Calculated properties

Formula & Space group & Case & Functional & Remark & Defect formation energy [eV] \\
\hline
Ag$_7$Cu$_2$ & C2/m, monoclinic & neutral missing Ag atom (VAg) (site 3 of 4), 36-site supercell, μ_Cu at the Cu-rich limit & MACE-MPA-0 (machine-learned potential) & - & 0.89 \\
NiSn$_2$ & Fm-3m, cubic & neutral H at an interstitial site (H$_{i}$), 24-site supercell, μ_Sn at the Sn-rich limit & SevenNet-l3i5 (machine-learned potential) & - & 0.82 \\
Nb$_3$V$_2$CN$_4$ & P3m1, trigonal & neutral antisite Nb on the vanadium sublattice (Nb$_{V}$) (next to 3 C and 3 N), 40-atom supercell, referenced to the pure elements & PET-MAD-S 1.6 (machine-learned potential) & - & -0.09 \\
Ti$_4$N & Cmmm, orthorhombic & neutral missing Ti atom (VTi) (14-fold site), 30-site supercell, μ_Ti at the Ti-rich limit & r²SCAN+rVV10 & - & 3.49 \\
Y$_3$Fe$_2$Co$_6$Ni & C2/m, monoclinic & neutral missing Fe atom (VFe), 36-atom supercell, referenced to the pure elements & r2SCAN & - & 1.12 \\
IrNi$_2$CuAl$_4$ & Pmm2, orthorhombic & neutral missing Ni atom (VNi) (site 2 of 4), 32-atom supercell, referenced to the pure elements & PBEsol & - & 1.09 \\
SrO4Cl2 & - & neutral Sr vacancy in a sheet, 28-atom cell, from the pure elements & LDA & doubtful: it includes the strain energy of another functional's geometry & 8.65 \\
Ba3TiFe2O9 & P-3m1 & neutral Li interstitial, 30-atom cell, from the pure elements & r2SCAN & - & -1.21 \\
In$_2$Al$_2$NAs$_3$ & Amm2, orthorhombic & neutral missing Al atom (VAl), 32-atom supercell, referenced to the pure elements & LDA & doubtful: it includes the strain energy of another functional's geometry & 3.46 \\
Cd$_5$ZnS$_4$Te$_2$ & P3m1, trigonal & neutral missing Cd atom (VCd) (site 2 of 5), 36-atom supercell, referenced to the pure elements & r2SCAN & - & 1.92 \\
NbV$_2$ & Fd-3m, cubic & neutral antisite Nb on the vanadium sublattice (Nb$_{V}$), 24-site supercell, μ_Nb at the Nb-rich limit & r2SCAN & - & 0.26 \\
Sn2Ge6SeTe7 & P1 & neutral Ge vacancy (site 3 of 6), 32-atom cell, from the pure elements & MACE-MPA-0 (machine-learned potential) & - & 0.12 \\
AgAl$_2$Te$_4$ & P-42m, tetragonal & neutral missing Ag atom (VAg), 28-atom supercell, referenced to the pure elements & WC & doubtful: it includes the strain energy of another functional's geometry & -0.24 \\
Mo$_2$CoNi & I4/mmm, tetragonal & neutral B at an interstitial site (B$_{i}$), 32-atom supercell, referenced to the pure elements & PBEsol & - & 0.30 \\
TaNb$_5$As$_2$P$_4$ & P1, triclinic & neutral missing Ta atom (VTa), 48-atom supercell, referenced to the pure elements & MS0 & doubtful: it includes the strain energy of another functional's geometry & 4.34 \\
CdPbAs2 & I-42d & neutral Cd vacancy, 32-atom cell, from the pure elements & LDA & doubtful: it includes the strain energy of another functional's geometry & 2.51 \\